## CH3O adsorbed on (110)-oriented molybdenum after prior adsorption of 2.3 C₅H₅ groups per nm², surface cell area 1.75 nm²
rev-vdW-DF2 results
Bader charge on the adsorbate (net): -0.65 e
work function change upon adsorption, ΔΦ: -0.05 eV
highest harmonic vibrational frequency of the adsorbate: 2990 cm^-1

## SiHMe3 adsorbed on bare Ir(111), intact molecule, surface coverage 0.98 nm^-2
r2SCAN+rVV10 results
remark: at best metastable, as a reacted form is lower in r2SCAN+rVV10
Bader charge on the adsorbate (net, positive for electron loss): 0.01 e
adsorption-induced work function change: -0.26 eV

## CH3C(C)CHC(CH2)CH2 adsorbed on Ru(10-15)
rev-vdW-DF2 results
Bader charge on the adsorbate (net): -0.89 e
ΔWF on adsorption, 1.35 nm² per adsorbate: -0.53 eV
highest harmonic vibrational frequency of the adsorbate: 3118 cm^-1

## Ti(C5Me5)(OMe)3 adsorbed on α-cristobalite SiO2(101) with 4.9 single silanols per nm², intact molecule, surface coverage 0.61 nm^-2
r2SCAN+rVV10 results
Bader charge on the adsorbate (net, positive for electron loss): 0.10 e
ΔE_vac on adsorption: -1.17 eV